First-principles data

Formula; Case; Functional; Remark; Thermochemical threshold energy at 0 K [eV]
electron-induced heterolytic cleavage CClBrI2 → CBrI2⁺ + Cl⁻ in the gas phase; -; CCSD(T)//ωB97X-D3(BJ); not checked against measurements; 6.85
gas-phase ion-pair formation e⁻ + nPrSH → C2H5⁺ + CH2SH⁻ + e⁻; parent molecule: 1-propanethiol; CCSD(T)//ωB97X-D3(BJ); not checked against measurements; 11.04
gas-phase dissociative electron attachment e⁻ + GeH2Et → GeHEt + H⁻; -; ωB97M-V//ωB97X-D3(BJ); not checked against measurements; 1.55
electron-impact fragmentation of In(NH2)3 gas into the positive ion In(NH2)2⁺ and the negative ion NH2⁻; -; ωB97M-V//ωB97X-D3(BJ); not checked against measurements; 9.04
the gas-phase dissociative electron attachment e⁻ + RuH2(CO) → RuH2⁻ + CO; -; PBE0-D3(BJ)//ωB97X-D3(BJ); not checked against measurements; 1.67
gas-phase ion-pair formation e⁻ + Ga(acac) → Ga⁺ + acac⁻ + e⁻; acac: acetylacetonato; ωB97M-V//ωB97X-D3(BJ); not checked against measurements; 7.49
the gas-phase ion-pair formation e⁻ + GaCl2(OiPr) → GaCl2⁻ + OiPr⁺ (rearranged) + e⁻; -; B2GP-PLYP-D3(BJ)//ωB97X-D3(BJ); not checked against measurements; 6.40
the gas-phase dissociative electron attachment e⁻ + Ir(C5Me5)(cod) → Ir(cod) + C5Me5⁻; cod: 1,5-cyclooctadiene; ωB97M-V//ωB97X-D3(BJ); not checked against measurements; 3.93